DFT results

We ran PBEsol+U+V on Fe2VO4 in Imma (element: Fe) and found that its mean Hubbard parameter U from linear-response calculations is 6.79 eV, its average intersite interaction V with the ligands from linear-response theory is 1.03 eV and its PBEsol+U+V d-orbital weight at the VBM is 35 %.
We ran PBEsol+U+V on Cs4Ni3F12 in P2/m (element: Ni) and found that its mean Hubbard parameter U from linear-response calculations is 6.98 eV, its average intersite interaction V with the ligands from linear-response theory is 1.07 eV and its PBEsol+U+V d-orbital weight at the VBM is 23 %.
We ran PBEsol+U+V on CsFeO2 in P63mc (element: Fe) and found that its mean Hubbard parameter U from linear-response calculations is 6.70 eV, its average intersite interaction V with the ligands from linear-response theory is 1.84 eV and its PBEsol+U+V d-orbital weight at the VBM is 8 %.
When KCuCoO3 in C2/c (element: Co) is calculated with PBEsol+U+V, the mean Hubbard parameter U from linear-response calculations is 8.33 eV, the average intersite interaction V with the ligands from linear-response theory is 1.22 eV and the PBEsol+U+V d-orbital weight at the VBM is 14 %.
When CrSbO4 in I41md (element: Cr) is calculated with PBEsol+U+V, the mean Hubbard parameter U from linear-response calculations is 6.70 eV, the average intersite interaction V with the ligands from linear-response theory is 1.20 eV and the PBEsol+U+V d-orbital weight at the VBM is 14 %.
When MnPaF7 in Imma (element: Mn) is calculated with PBEsol+U+V, the mean Hubbard parameter U from linear-response calculations is 6.69 eV, the average intersite interaction V with the ligands from linear-response theory is 1.38 eV and the PBEsol+U+V d-orbital weight at the VBM is 49 %.
When PbFe2O4 in Ama2 (element: Fe) is calculated with PBEsol+U+V, the mean Hubbard parameter U from linear-response calculations is 6.33 eV, the average intersite interaction V with the ligands from linear-response theory is 1.39 eV and the PBEsol+U+V d-orbital weight at the VBM is 12 %.
We ran PBEsol+U+V on K2MnF5 in P4/mmm (element: Mn) and found that its mean Hubbard parameter U from linear-response calculations is 5.30 eV, its average intersite interaction V with the ligands from linear-response theory is 1.32 eV and its PBEsol+U+V d-orbital weight at the VBM is 47 %.